Formula  Case  Theory  Remark  Log10 of the rate of crossing the barrier in s⁻¹ (from the gas at 1 Torr, per free site, 25 °C)  Log10 of the rate of crossing the barrier in s⁻¹ (from the gas at 1 Torr, per free site, 250 °C)  Log10 of the rate of crossing the barrier in s⁻¹ (from the gas at 1 Torr, per free site, 600 °C)  Log10 of the rate constant of crossing the barrier in s⁻¹ (from the adsorbed state, 25 °C)  Log10 of the rate constant of crossing the barrier in s⁻¹ (from the adsorbed state, 250 °C)  Log10 of the rate constant of crossing the barrier in s⁻¹ (from the adsorbed state, 600 °C)
α-cristobalite SiO2(101) surface with 4.9 single silanols/nm²  etch step (*O)2SiF2 + FNO(g) → (*O)SiF3 + *ONO (FNO breaking the Si-O back bond; once the site has reacted with 1 HF), cell area 1.63 nm²  transition-state theory on rev-vdW-DF2//r2SCAN+rVV10  r2SCAN+rVV10 missed its lab check on barriers; a lower path may exist  -2.9  -1.2  0.0  0.4  5.2  7.7
Si(100)-(2×1):H with one H per dimer atom  etch step (*Si)2(*SiH)Si(OCH3) + H2O(g) → (*Si)2Si(OCH3)(OH) + *SiH2 (H2O breaking the Si-Si dimer bond), cell area 1.18 nm²  transition-state theory on rev-vdW-DF2//r2SCAN+rVV10  r2SCAN+rVV10 missed its lab check on barriers  -14.5  -7.2  -3.2  -9.3  -0.2  4.7